Computed values

[DFT-PBEsol] trigonal GeTiO₄ (P3̄m1, No. 164), uniaxially strained by +0.75% along [112̄0]: mean transverse normal strain = -0.296 %